Calculated properties

With HISS, we obtain for a pair made of gallium on the aluminum site and hydrogen at an interstitial site in corundum (aluminum oxide) (total magnetization (μB): 0 for q = +1, 1 for q = 0, metastable minimum for q = +1) (remark: one charge is never the lowest (negative U); one vibration describes it poorly; such values missed their lab check) a S (q = +1, from the q = 0 geometry) of 29, a ħΩ (charge +1, +1/0 configuration coordinate) of 171 meV and a ħΩ (charge 0, +1/0 configuration coordinate) of 72 meV.

Calculations on an O atom (bonded to 1 In and 3 Zn; 3.08 Å from the defect) at an O vacancy (charge +2; the missing O was bonded to 4 Zn; nearest metals Zn at 2.1 Å, Zn at 2.4 Å, Zn at 2.5 Å, Zn at 3.1 Å and Zn at 3.2 Å) in amorphous In-Zn oxide (In:Zn = 1:5) with HSE06 on r2SCAN geometries (remark: such values missed their lab check; a learned potential made the glass; includes a lasting rearrangement of the glass) yield a nuclear quadrupole coupling constant C_Q of ¹⁷O of 4.26 MHz.

Calculations on Pd at the Σ17 (530)[001] symmetric tilt grain boundary in bcc Mo (substituting for Mo 3.0 Å from the boundary plane, one solute atom per 0.87 nm²) with DFT-r2SCAN (remark: this method missed its lab check) yield a segregation energy relative to a substitutional site in bulk Mo (negative = favorable segregation) of -0.73 eV.

Calculations on a Bi atom (in C6H18BiClSbSi2; bonded to Cl and Sb, and to O of the surface) of the adsorbed product of the step O-BiCl2* + Sb(SiMe3)3 → O-BiCl(Sb(SiMe3)2)* + SiMe3Cl (earlier: BiCl3 binds at O-H and loses Cl as HCl) on (101)-oriented α-cristobalite SiO2 with a single-silanol surface concentration of 4.9 × 10¹⁴ cm⁻² (adsorbed at an areal density of 0.61/nm²) with r2SCAN ΔSCF on r2SCAN+rVV10 geometries (remark: not checked against measurements; the product may have lower forms; less sure, as electrons probably drifted into a level that the hole pulls down) yield a XPS chemical shift of Bi 4f7/2 vs. Bi bonded to 3 Cl in BiCl3(g) of -2.20 eV and a screening contribution to the Bi 4f7/2 binding energy shift with respect to Bi bound to 3 Cl atoms in gaseous BiCl3 of -1.29 eV.

With RPBE + transition-state theory with a kT/h prefactor, we obtain for a Ga dangling bond back-bonded to three N atoms near the interface of SiO2 on the polar faces of GaN (0.7 Å into the GaN from interface 1, the Ga face, (0001), of GaN against SiO2, total charge 0, reaction: Ga• + NH3 → Ga-NH2 + H) (remark: one path at one site in one model; the released atom ends up bonded, not free; only one step of a longer route, starting from an intermediate; not checked against measurements) a lg(k_f/s⁻¹), ZPE-corrected, at 125 °C of -3.0, a lg(k_f/s⁻¹), ZPE-corrected, at 400 °C of 3.7, a log10 of the ZPE-corrected reverse rate constant in s⁻¹ at 125 °C of 10.2 and a log10 of the ZPE-corrected reverse rate constant in s⁻¹ at 400 °C of 11.6.

With DD-RSH-CAM, we obtain for bromine on the oxygen site in HZO (HfZrO4) (space group No. 4) (ordered alloy, 2a site coordinated by 2 Zr, 1 Hf and 1 O at an average distance of 2.21 Å) (remark: the carriers may be the host's own; a charge may not be stable; this method missed its lab check on levels) a zero-phonon line (ZPL) for hole capture at q = 0 of 5.66 eV, a lattice reorganization energy λ (h⁺ capture, initial q = 0) of 0.80 eV, an avg. phonon energy (h⁺ capture at q = 0) of 71 meV, a lower bound on the Huang–Rhys factor S for hole capture in charge state 0 of 11.2, a classical NMP hole-capture barrier (initial charge state 0) of 7.37 eV and an E_em (radiative h⁺ capture, initial charge 0) of 4.86 eV.

With DFT-HSE06, we obtain for F-for-S substitution in suspended single-layer penta-PdS2 (remark: a hybrid suits the metal reservoir poorly; not checked against measurements) a neutral formation energy from F2 gas and α-S of -0.36 eV.

With r2SCAN+rVV10, we obtain for Si2Cl6 on bare θ-TaN(0001) with an Ta outermost layer (non-dissociative adsorption, θ = 1.12 nm⁻²) (remark: the surface is metastable, as it has a lower form; at best metastable, as a reacted form is lower in r2SCAN+rVV10) a surface distortion energy of 0.09 eV, a molecular deformation energy on adsorption of 0.04 eV, a ΔE_int of the deformed adsorbate and slab of -1.00 eV and a nonlocal correlation contribution to the adsorption energy (dispersion) of -0.61 eV.

Calculations on Ge on Zr's site next to Ti on Zr's site in monoclinic ZrO2 (space group P21/c) (charge 0) with DFT-r2SCAN (remark: such values missed their lab check, which had only other elements) yield a Zr 3d binding energy shift relative to defect-free bulk in the initial-state approximation (single atom 4.0 Å from the defect centre) of -0.22 eV, a Zr 3d binding energy shift relative to defect-free bulk in the initial-state approximation (single atom 4.3 Å from the defect centre) of -0.05 eV and a Zr 3d binding energy shift relative to defect-free bulk in the initial-state approximation (single atom 4.9 Å from the defect centre) of 0.24 eV.

Calculations on the vapor-phase ligand metathesis of Al(C2H5)(CH3)2 with Zn(C2H5)2 giving Al(C2H5)2(CH3) and Zn(C2H5)(CH3) with ωB97M-V//ωB97X-D3(BJ) (remark: not checked against measurements) yield an enthalpy of reaction at 298 K of -3.2 kJ mol⁻¹, a reaction free energy ΔG at 100 °C and 1 bar of -2.7 kJ mol⁻¹, a reaction free energy ΔG at 200 °C and 1 bar of -2.6 kJ mol⁻¹, a reaction free energy ΔG at 300 °C and 1 bar of -2.5 kJ mol⁻¹ and a reaction free energy ΔG at 400 °C and 1 bar of -2.3 kJ mol⁻¹.

With HSE06 (relaxed in HSE06), we obtain for hydrogen interstitial (H_i) in amorphous In-W oxide with In:W = 14:1 (sample #4 (156 atoms), Fermi level at the CBM, relative to ½H2) (remark: a learned potential made the glass; not checked against measurements) a site-minimum formation energy, charge +1 of -1.45 eV and a defect formation energy at the lowest-energy site (q = -1, only the hydride counted for q = -1) of 0.77 eV.

Calculations on an oxygen monovacancy in zirconium orthosilicate (ZrSiO4) (space group No. 141) (charge +1, spin 1/2, about Cs symmetry, nucleus: O with 1 Si at 1.61 Å and 2 Zr at 2.23 to 2.24 Å, 1.61 Å from the atom with the most spin) with DFT-HSE06 (remark: this charge is never the stable one) yield a ¹⁷O HFC principal value A_ii (lowest in magnitude) of -35.6 MHz, a ¹⁷O principal hyperfine coupling constant (middle by magnitude) of -36.8 MHz, a principal component of A(¹⁷O) with the largest absolute value of -76.8 MHz and a core contribution to the ¹⁷O Fermi contact term of 9.93 MHz.

Calculations on a pair made of lithium on the zinc site and tin on the gallium site in IGZO (InGaZnO4) (space group No. 10) (row-ordered Ga/Zn, q = +1, S = 1/2, approximately C1 symmetry) with DFT-HSE06 yield a total spin population on the Ga atoms of -0.02 electrons, a total spin population on the In atoms of 0.00 electrons, a total spin population on the Li atoms of 0.00 electrons, a total spin population on the O atoms of 1.02 electrons, a total spin population on the Sn atoms of 0.00 electrons and a total spin population on the Zn atoms of 0.01 electrons.

With PBEsol on r2SCAN geometries, we obtain for La migration by the vacancy mechanism in ScAl (space group Pm-3m) (starting from La on Al's site and a vacancy of Al, whose lowest pair has La moved to Sc's site) (remark: not checked against measurements; the whole cell distorts, so it may depend on the cell's size; an upper bound; activation energies built on it missed their lab check) a migration barrier in all three dimensions of 3.03 eV and an E_saddle,max (solute hops) − E_min (solute–vacancy pair) of 1.75 eV.

Calculations on a surface Cl atom (bonded to Ge, and to Zn of the adsorbate; 0.1 Å above the adsorbate-free surface's top heavy atom) beside reacted ZnEt2 (split into C2H5ClZn (with Cl from the slab, on Cl) and C2H5 (on Ge)) on Si0.5Ge0.5(100)-(2×1) with the dangling bond of every dimer atom saturated by one Cl (adsorbed at an areal density of 0.82/nm²) with r2SCAN on r2SCAN+rVV10 geometries (remark: one random arrangement of the alloy; other products may be lower) yield a Bader effective charge of chlorine in the ground state of -0.55 e and a QTAIM charge of Cl in the presence of the core hole, including the hole's charge of 0.04 e.

Calculations on the band of the antisymmetric C-H stretch of CH3 bonded to N (mixed with the C-H stretch of CH3 bonded to N; the 2nd highest in wavenumber of 3 such; 7 modes per cell) at the reacting site after the step Hf(NMe2)4 → Hf(NMe2)3* + NMe2* on clean AlN(10-10) slab (computational cell 0.9 nm² in area) with r2SCAN+rVV10 (remark: not checked against measurements; the product may have lower forms) yield an infrared band strength per cell for out-of-plane polarisation of 65 km/mol.